First-principles data

## bare Ru(0001) surface, RuO4 adsorbed on a full inhibitor layer of 1,2,4-triazole (bound by triazole → C2H3N3*; 3.8 per nm²), 1.57 nm² surface unit cell
transition-state theory on rev-vdW-DF2//r²SCAN+rVV10 results
remark: not checked against measurements; with estimated vibrations
Arrhenius desorption activation energy of the intact molecule at 250 °C: 2.19 eV
log10 of the molecular desorption rate constant in s⁻¹ at 150 °C: -8.9
log10 of the molecular desorption rate constant in s⁻¹ at 250 °C: -3.9
log10 of the molecular desorption rate constant in s⁻¹ at 350 °C: -0.5

## non-crystalline SiO₂ with 4.1 surface OH groups per square nanometer, tricarbonyl(cycloheptatriene)molybdenum adsorbed on a full inhibitor layer of acetic acid (bound by AcOH + OH* → C2H3O2* + H2O; 3.4 per nm²), less one molecule per cell,, 1.45 nm² surface unit cell
transition-state theory on ωB97M-V//r²SCAN+rVV10 results
remark: not checked against measurements; one patch of a glass that a learned potential made; the slab has a lower form; with estimated vibrations
Arrhenius desorption activation energy of the intact molecule at 250 °C: 0.72 eV
log10 of the molecular desorption rate constant in s⁻¹ at 150 °C: 9.4
log10 of the molecular desorption rate constant in s⁻¹ at 250 °C: 11.0
log10 of the molecular desorption rate constant in s⁻¹ at 350 °C: 12.1